Calculated properties

MoRe₂S₄SeTe [Cm] by rVV10 -> energy of mixing ΔE_mix (reference states: Mo₃S₄SeTe and Re₃S₄SeTe, both in space group Cm) -27.40 meV per atom